Compound, Space group, Case, Functional, Result, lab value
Al2SiO5, P-1, temperature: 300, "Boltzmann equation in PET-MAD, on a structure that the potential relaxed and DFT didn't", "average lattice thermal conductivity at 300 K from the Boltzmann transport equation with a machine-learned potential 21.22 W/(m·K); lattice thermal conductivity along the most conductive direction at 300 K from the Boltzmann transport equation with a machine-learned potential 23.73 W/(m·K); lattice thermal conductivity along the least conductive direction at 300 K (BTE, machine-learned potential) 19.45 W/(m·K); max-to-min anisotropy ratio of the phonon thermal conductivity at 300 K from BTE calculations with a machine-learned force field 1.22; average lattice thermal conductivity without isotope scattering at 300 K from the Boltzmann transport equation with a machine-learned interatomic potential 21.26 W/(m·K); average fractional linewidth Γ/ω at T = 300 K from the phonon BTE with an ML potential 0.81 %", "Al2SiO5 (sillimanite, Pnma): thermal conductivity 9.092 W/(m K) (298 K)"
LaAg8In4, I4/mcm, -, r²SCAN, heat of formation -0.16 eV atom⁻¹, -
Cd2Si3Se6S2, P2, -, HISS, calculated bandgap energy Eg from HISS 3.47 eV; calculated HISS minimum direct gap minus fundamental gap 0.11 eV, -
Ca3PbTe4, Pmmm, -, r2SCAN's bands fitted to HSE06's (with spin-orbit coupling), "bandgap of the input band structure (HSE06 with spin-orbit coupling, negative if the bands overlap) 1.69 eV", -